Calculated properties

Crystal, Space group, System, Method, Remark, Result
amorphous In-Ga-Zn-O (In:Ga:Zn = 1:3:6), -, "O atom (bonded to 1 In and 3 Zn; 3.35 Å from the defect) at interstitial H (charge -1; as H on metal; nearest metals Zn at 1.7 Å, Zn at 1.8 Å, Zn at 1.9 Å, Zn at 2.4 Å and Ga at 3.1 Å)", DFT-r2SCAN, such values missed their lab check; a learned potential made the glass; usually not the lowest form at this charge; includes a lasting rearrangement of the glass, NQCC C_Q for ¹⁷O -2.55 MHz; electric field gradient asymmetry parameter 0.47
the reaction CH2CH* → C2H2* + H* on Si-terminated ZrSi2(021) (axes c < a < b), -, -, r2SCAN+rVV10//rev-vdW-DF2, not checked against measurements, reaction energy with each species adsorbed separately -0.02 eV
amorphous form of Ga₂O₃, -, "O atom (bonded to 3 Ga at 1.81 to 2.05 Å), defect-free, quenched sample 7", r2SCAN with semicore states, such values missed their lab check; a learned potential made the glass, NQCC C_Q for ¹⁷O 4.75 MHz
"CoCl₂(ads) → CoCl(ads) + Cl(ads) on Si-terminated CoSi₂(111), N(CH₃)₂-precovered at 3.6 nm⁻²", -, 1.12 nm² cell, harmonic transition-state theory on optB88-vdW//rev-vdW-DF2, "the same calculation in rev-vdW-DF2 missed its lab check on clean surfaces' barriers; the layer rearranges into a higher form than its reference, and a lower one may exist", "log10 k_fwd (s⁻¹) at 200 °C 9.1; log10 k_fwd (s⁻¹) at 300 °C 9.8; log10 k_fwd (s⁻¹) at 400 °C 10.3; log10 of the backward rate constant in site⁻¹ s⁻¹ at 300 °C and unit coverages 3.7; log10 γ (reaction probability per gas-phase collision with the surface, no blocking by the layer, 300 °C) 0.0"
Si₂CN₄, Aea2, Ni dopant on a Si site (NiSi), DFT-HSE06, -, "d_min(Ni–N), q = +1 1.79 angstrom; displacement of Ni from the lattice site in charge state +1 0.14 angstrom; d_min(Ni–N), q = 0 1.81 angstrom; displacement of Ni from the lattice site in charge state 0 0.14 angstrom; d_min(Ni–N), q = -1 1.83 angstrom; displacement of Ni from the lattice site in charge state -1 0.15 angstrom"
Be-Zr co-doped wurtzite AlN with 16.7% Be and 16.7% Zr on the cation sites, -, "stress-free, one quasi-random Al32Be8Zr8N48 cell, uniform polarization reversal through the layered hexagonal structure", r2SCAN+rVV10, not checked against measurements, "energy barrier to polarisation reversal, ΔE_b 169.6 meV per formula unit; reaction energy of polarization switching, E_final − E_initial, without dopant rearrangement -3.7 meV per formula unit; half of the polarisation reversal 2P_s along the c-axis 118.4 μC/cm²"
amorphous SnO₂ network, -, one H2O molecule, rev-vdW-DF2 on r2SCAN+rVV10 geometries, "not checked against measurements; a learned potential made the glass; for the intact gas, which may also react with the glass", "dissolution energy at the most favourable site (referenced to the free gas, negative for binding, 5-cell median) -0.46 eV"
AlSb, F-43m, "recoiling Sb atom, bonded to 4 Al, 144-atom cell at 0 K, kicked along [0.32 -0.48 1], 26° from pointing at a bonded neighbour, on a line that passes 1.2 Å from the Al atom 2.4 Å ahead", r2SCAN molecular dynamics, not checked against measurements, stored defect energy after relaxation (14.3 eV PKA) 4.64 eV
4H-SiC, -, "Ti–O defect pair (Ti_Si–Oᵢ), 4H polytype, charge -1, spin 1/2, on the quasi-cubic site of Si, about Cs symmetry, nucleus: C with 4 Si at 1.86 to 1.90 Å, 4.68 Å from the atom with the most spin, mean of 2 alike", PBEsol on HSE06 geometries, this charge is never the stable one; sensitive to the k-mesh, "¹³C Fermi contact term a 24.2 MHz; dipolar part of the ¹³C hyperfine interaction, (A∥ − A_iso)/2 0.72 MHz; spin-up minus spin-down electron count in the atom's Voronoi cell 0.010 electrons"
N on O's site in amorphous In-Ga-Zn oxide (In:Ga:Zn = 1:1:4), -, "at an O site originally bonded to Ga at 1.83 Å, Zn at 1.98 Å, In at 2.05 Å", DFT-r2SCAN, "a learned potential made the glass; not checked against measurements, and a related check on crystals missed; a single hole may be bound too weakly; one site in one model; includes a lasting rearrangement of the glass", (0/+1) CTL below the CBM 0.10 eV; (0/+1) CTL above the VBM 1.04 eV
(111) surface of BaF₂, -, "reaction BaH* + F* + H2(g) → BaH2* + HF(g) at a top Ba atom (originally bonded to 7 F), 1.48 nm² cell", RPBE//r2SCAN+rVV10, not checked against measurements, reaction energy of the ligand uptake step 2.32 eV
hexagonal La₂O₃, P3̄m1, "Fe dopant on a La site (FeLa), charge 0, spin 5/2, about C3v symmetry, nucleus: La with 7 O at 2.37 to 2.77 Å, 3.93 Å from the atom with the most spin, mean of 6 alike", PBEsol on HSE06 geometries, -, spin-up minus spin-down electron count in the atom's Voronoi cell 0.009 electrons
bare Cu(111), -, "band of the antisymmetric Ru-O stretch of O bonded to three Cu and Ru (mixed with the symmetric Cu-O stretch of O bonded to three Cu; antisymmetric Cu-O stretch of O bonded to three Cu and Ru; one mode per cell) at the reacting site after the step RuO4 → RuO3* + O*, 0.9 nm² cell", r2SCAN+rVV10, not checked against measurements; the product may have lower forms, IR intensity per cell with the field normal to the surface 0.9 km/mol
(0001) face of titanium with one nickel atom incorporated substitutionally in its first atomic layer, -, -, rev-vdW-DF2, "magnetic, but relaxed without spin", signed vertical distance of Ni above the clean slab's top atoms -0.30 angstrom; Ni displacement from the ideal lattice site 0.56 angstrom; shortest Ni–Ti distance 2.45 angstrom; net charge on nickel (Bader partitioning) -1.38 e; maximum atomic displacement d_max in the host 0.11 angstrom
HfZrO₄, Pc, "F–Y defect pair (FO–YZr), polar orthorhombic phase, Hf and Zr in alternate (001) planes, charge -1, spin 1/2, on the O site with 1 Hf and 2 Zr at a mean 2.11 Å, about C1 symmetry, nucleus: Zr with 7 O at 2.07 to 2.22 Å, 3.33 Å from the atom with the most spin", r2SCAN on HSE06 geometries, "hardly checked against measurements for such a metal; this charge is never the stable one; much of the isotropic part may be the PAW potential's error; the isotropic part is numerically unsure by about 3 MHz; the orbital term is left out, and may be large; the isotropic part lacks core polarization; in a test radical the isotropic part was over 25% off the all-electron value", ⁹¹Zr isotropic hyperfine coupling constant 20.6 MHz
clean (110) surface of tantalum, -, "Cl atom (bonded to 3 Ta of the surface) of reacted TaCl5 (split into Cl3Ta (on Ta) and 2 × Cl (on Ta)), coverage 0.81 per nm²", r2SCAN ΔSCF on r2SCAN+rVV10 geometries, not checked against measurements; other products may be lower, "ΔE_B(Cl 2p3/2) + Φ(adsorbate-free surface), relative to the average over 5 Cl bonded to Ta in gaseous TaCl₅ -1.40 eV; initial-state part of the Cl 2p3/2 shift (relative to Cl bonded to Ta in gaseous TaCl5, a mean over 5 such atoms, after adding the adsorbate-free surface's work function) 1.05 eV; final-state (screening) part of the Cl 2p3/2 shift (relative to Cl bonded to Ta in gaseous TaCl5, a mean over 5 such atoms, after adding the adsorbate-free surface's work function) -2.45 eV"